Computed values

Q: What does HSE06 hybrid DFT give for the (100) surface of Cd₄AsSe₂I in I4̄2m, #121 (15.6 Å slab)?
A: The calculated energy band gap is 1.65 eV.

Task: estimate the HISS result for PdCu5Zn6 in Cmmm.
Answer: calculated energy band gap 0.00 eV

Q: What does r2SCAN meta-GGA give for the (10-10) surface of Sr2Ni3 in P-3m1 (3.5 Å film)?
A: The calculated energy band gap is 0.00 eV.

Q: What does HSEsol give for ordered Mg₀.₂Cd₀.₂Zn₀.₆Te in Imm2, #44?
A: The calculated energy band gap is 2.01 eV.